DFT results

- zincblende GaAs, C at an interstitial site, charge +1, spin 1/2, about C2v symmetry, nucleus: Ga with 4 As at 2.43 to 2.46 Å, 3.47 Å from the atom with the most spin, mean of 4 alike: DD-PBE0 on HSE06 geometries spin density integrated over the atom's Voronoi cell 0.030 electrons